Calculated properties

At the PBE0 level, pyrite-type RuS2 (under an applied pressure of 9 GPa) shows a theoretical energy band gap of 2.50 eV. In the lab, RuS2 (laurite, Pa-3) at ambient pressure shows a band gap of 1.4 eV (approximate value).